Computed values

Formula & Case & Method & Remark & Forward-barrier shift from zero-point motion with hydrogen [eV] & ΔZPE of the forward barrier for D [eV] & ZPVE correction to the reverse reaction barrier with H [eV] & ΔE$_{ZPE}$,rev (D) [eV] & Zero-point vibrational energy (ZPVE) correction to the energy of reaction, with H [eV] & ZPE correction to the reaction energy (D) [eV] \\
\hline
missing O atom near the interface of an Al$_2$O$_3$ film on Si(001) & 0.2 Å into the amorphous Al2O3 from interface 1, the upper (001) face of Si against Al2O3, total charge +1, reaction: H in the O vacancy → the vacancy + H on a nearby anion & r²SCAN & one path at one site in one model; more than one step, with one saddle converged; only H's modes are counted; not checked against measurements & -0.099 & -0.070 & -0.202 & -0.143 & 0.102 & 0.072 \\
oxygen vacancy (V_O) close to the interface between amorphous Al$_2$O$_3$ and amorphous InGaZn$_4$O$_7$ & 0.2 Å into the amorphous InGaZn4O7 from interface 2, total charge 0, reaction: the O vacancy + H2 → 2 H on its cations & r²SCAN & one path at one site in one model; only H's modes are counted; not checked against measurements & -0.085 & -0.060 & -0.054 & -0.038 & -0.031 & -0.022 \\
three-coordinated Si defect (2 × Si, 1 × O neighbors) near the interface of Si(001) with SiO$_2$ & 1.2 Å into the Si from interface 1, total charge 0, reaction: Si• + NH3 → Si-NH2 + H & r²SCAN & one path at one site in one model; the released atom ends up bonded, not free; an end point may not be fully relaxed; more than one step, with one saddle converged; the path dips below its end; only H's modes are counted, with one too many at the saddle; not checked against measurements & 0.002 & 0.001 & 0.154 & 0.109 & -0.152 & -0.107 \\
Si₂O≡Si• centre near the interface of SiO$_2$ on Si$_{0.75}$Ge$_{0.25}$(001) pseudomorphically strained to Si & 0.7 Å into the Si0.75Ge0.25 from interface 2, total charge -1, reaction: Si-H + H in a bond of the channel → bare Si + H2 & r²SCAN & one path at one site in one model; the bonds that change differ from those named; the products have a lower arrangement; only H's modes are counted; the same calculation in HSE06 missed its lab check & -0.119 & -0.084 & -0.101 & -0.071 & -0.018 & -0.013 \\
Si4O5N2 on Si(001) & Si dangling bond (backed by three Si, a model of the Pb1 centre) near the interface, 1.0 Å into the Si from interface 2, total charge 0, reaction: Si-H + H′2 → Si-H′ + HH′ & r²SCAN & one path at one site in one model; an end point may not be fully relaxed; only H's modes are counted; the same calculation in HSE06 missed its lab check & -0.101 & -0.071 & -0.100 & -0.071 & -0.001 & 0.000 \\
N vacancy near the h-BN/monolayer MoS$_2$ interface & 1.8 Å into the h-BN from interface 1, total charge +1, reaction: the N vacancy + H2 → 2 H on its cations & r²SCAN+rVV10 & one path at one site in one model; may include a change elsewhere in the stack; only H's modes are counted; not checked against measurements & 0.050 & 0.035 & -0.058 & -0.041 & 0.108 & 0.076 \\
•Si≡Si3 defect near the HfSiO$_4$/Si(001) interface & 0.5 Å into the Si from interface 2, the lower (001) face of Si against HfSiO4, total charge 0, reaction: Si-H → bare Si + H in a nearby bond & r²SCAN & one path at one site in one model; only H's modes are counted; the same calculation in HSE06 missed its lab check & -0.056 & -0.040 & -0.060 & -0.042 & 0.003 & 0.002 \\
oxygen vacancy (V_O) close to the interface between amorphous Al$_2$O$_3$ and amorphous SiO$_2$ & 0.9 Å into the amorphous SiO2 from interface 1, total charge 0, reaction: Si-Si + H2 → Si-H + H-Si & r²SCAN & one path at one site in one model; only H's modes are counted; not checked against measurements & 0.069 & 0.049 & -0.103 & -0.073 & 0.172 & 0.122 \\
a Ge dangling bond (backed by three Ge) near the interface of GeO2 on Ge(001) & 1.5 Å into the Ge from interface 2, total charge +1, reaction: Ge-H + H in a bond of the channel → bare Ge + H2 & r²SCAN & one path at one site in one model; the reactants have a lower arrangement; only H's modes are counted; not checked against measurements & -0.063 & -0.045 & -0.079 & -0.056 & 0.016 & 0.012 \\
regular Ga-O bond near the a-Al$_2$O$_3$/a-In$_3$GaZn$_2$O$_8$ interface & 0.4 Å into the amorphous Al2O3 from interface 1, total charge 0, reaction: Ga-O + HF → Ga-F + H-O & r²SCAN & one path at one site in one model; the end is hardly a minimum; only H's modes are counted, with one too many at the saddle; not checked against measurements & 0.009 & 0.006 & -0.013 & -0.009 & 0.022 & 0.015 \\
regular Hf-O bond near the a-HfO$_2$/a-SiO$_2$ interface & 2.1 Å into the amorphous HfO2 from interface 1, total charge 0, reaction: among the atoms of Hf-O + H2O, a step that breaks Hf-O, Hf-O, Hf-O and O-H and forms Hf-O, Hf-O, Hf-O, Hf-O, Hf-O and O-H & r²SCAN & one path at one site in one model; a more direct path may be much lower; only H's modes are counted; not checked against measurements & -0.147 & -0.104 & -0.147 & -0.104 & -0.001 & 0.000 \\
oxygen vacancy (V_O) close to the interface between amorphous HfO$_2$ and amorphous In$_2$O$_3$ & 1.6 Å into the amorphous In2O3 from interface 2, total charge 0, reaction: the O vacancy + H2 → 2 H on its cations & r²SCAN & one path at one site in one model; may include a change elsewhere in the stack; only H's modes are counted; not checked against measurements & -0.161 & -0.114 & -0.094 & -0.067 & -0.067 & -0.047 \\
an O vacancy near the interface of amorphous HfO2 on amorphous InGaZnO4 & 2.0 Å into the amorphous InGaZnO4 from interface 2, total charge +1, reaction: H in the O vacancy → the vacancy + H on a nearby anion & r²SCAN & one path at one site in one model; the reactants have a lower arrangement; only H's modes are counted; not checked against measurements & -0.067 & -0.047 & -0.201 & -0.142 & 0.134 & 0.095 \\
a Si dangling bond (backed by one Ge, one O and one Si) near the interface of HfO2/SiO2 on Si0.5Ge0.5(001) strained to Si & 0.7 Å into the Si0.5Ge0.5 from interface 1, the upper (001) face of Si0.5Ge0.5 against SiO2, total charge 0, reaction: Si• + HF → Si-F + H & r²SCAN & one path at one site in one model; the released atom ends up bonded, not free; only H's modes are counted, with one too many at the saddle; not checked against measurements & -0.113 & -0.080 & -0.002 & -0.001 & -0.112 & -0.079 \\
an N vacancy near the interface of Si3N4 on the polar faces of GaN & 3.9 Å into the GaN from interface 1, the Ga face, (0001), of GaN against Si3N4, total charge +2, reaction: H in the N vacancy → the vacancy + H on a nearby anion & r²SCAN & one path at one site in one model; a higher saddle may be missing; the products have a lower arrangement; only H's modes are counted; not checked against measurements & -0.014 & -0.010 & -0.179 & -0.126 & 0.164 & 0.116 \\
oxygen vacancy (V_O) close to the interface between amorphous SiO$_2$ and amorphous InGaZnO$_4$ & 0.1 Å into the amorphous SiO2 from interface 2, total charge +2, reaction: H in the O vacancy + H on a nearby anion → the vacancy + H2 & r²SCAN & one path at one site in one model; a doubtful saddle; no saddle lies above both ends; only H's modes are counted; not checked against measurements & -0.131 & -0.093 & 0.000 & 0.000 & -0.131 & -0.093 \\
Si dangling bond (backed by two O and one Ge) near the interface of SiO2 on Ge(001) & 1.1 Å into the amorphous SiO2 from interface 2, total charge +1, reaction: Si-H + H in a bond of the channel → bare Si + H2 & r²SCAN & one path at one site in one model; the bonds that change differ from those named; more than one step, with one saddle converged; only H's modes are counted; the same calculation in HSE06 missed its lab check & -0.103 & -0.073 & -0.032 & -0.023 & -0.071 & -0.050 \\
an O vacancy near the interface of amorphous HfO2 on amorphous InGaZn4O7 & 6.6 Å into the amorphous InGaZn4O7 from interface 2, total charge +1, reaction: H in the O vacancy → the vacancy + H on a nearby anion & r²SCAN & one path at one site in one model; an end point may not be fully relaxed; the path dips below its start; the products have a lower arrangement; only H's modes are counted; not checked against measurements & -0.057 & -0.040 & -0.187 & -0.133 & 0.131 & 0.092 \\
SiO$_2$/Si$_{0.5}$Ge$_{0.5}$(001) interface with the Si$_{0.5}$Ge$_{0.5}$ strained to Si & Si dangling bond (backed by two Si and one Ge, a centre of the Pb family) near the interface, 0.9 Å into the Si0.5Ge0.5 from interface 1, total charge +1, reaction: Si-H + H on an anion → bare Si + H2 & r²SCAN & one path at one site in one model; the reactants have a lower arrangement; a lower spin state wasn't relaxed; only H's modes are counted; the same calculation in HSE06 missed its lab check & -0.132 & -0.093 & 0.037 & 0.026 & -0.169 & -0.120 \\
O vacancy near the amorphous-Al$_2$O$_3$/bixbyite-In$_2$O$_3$(001) interface & 5.2 Å into the amorphous Al2O3 from interface 1, total charge +1, reaction: H in the O vacancy → the vacancy + H on a nearby anion & r²SCAN & one path at one site in one model; may include a change elsewhere in the stack; the products have a lower arrangement; only H's modes are counted; not checked against measurements & -0.090 & -0.064 & -0.140 & -0.099 & 0.050 & 0.035 \\
Ga dangling bond (two As and one O neighbours) near the interface of Al$_2$O$_3$ on Ga-terminated GaAs(001) & 0.5 Å into the GaAs from interface 2, the lower cation-terminated (001) face of GaAs against Al2O3, total charge 0, reaction: among the atoms of Ga• + HCl, a step that breaks Ga-As, O-Al, O-Al and O-H and forms Ga-H, Al-O and O-Al & r²SCAN & one path at one site in one model; a more direct path may be much lower; an end point may not be fully relaxed; may include a change elsewhere in the stack; more than one step, with one saddle converged; the path dips below its end; only H's modes are counted; not checked against measurements & -0.118 & -0.084 & 0.030 & 0.021 & -0.149 & -0.105 \\
In dangling-bond defect (two In–P back bonds, one In–O) in the interfacial region of Al$_2$O$_3$ on In-terminated InP(001) & 0.4 Å into the InP from interface 2, the lower cation-terminated (001) face of InP against Al2O3, total charge 0, reaction: In• + H2O → In-OH + H & r²SCAN & one path at one site in one model; the released atom ends up bonded, not free; the reactants have a lower arrangement; the products have a lower arrangement; only H's modes are counted; not checked against measurements & -0.228 & -0.161 & -0.083 & -0.059 & -0.145 & -0.103 \\
an O vacancy near the interface of amorphous Al2O3 on amorphous InGa3Zn2O8 & 1.3 Å into the amorphous Al2O3 from interface 2, total charge 0, reaction: the O vacancy + H2 → 2 H on its cations & r²SCAN & one path at one site in one model; only H's modes are counted; not checked against measurements & -0.087 & -0.062 & -0.066 & -0.047 & -0.021 & -0.015 \\
interfacial Si dangling bond (C₃ back-bonds) at nitrided SiO$_2$ on polar 4H-SiC & 0.7 Å into the 4H-SiC from interface 1, the Si face, (0001), of 4H-SiC against nitrided SiO2, total charge 0, reaction: Si-H + H′2 → Si-H′ + HH′ & r²SCAN & one path at one site in one model; only H's modes are counted; the same calculation in HSE06 missed its lab check & -0.030 & -0.021 & -0.029 & -0.020 & -0.001 & -0.001 \\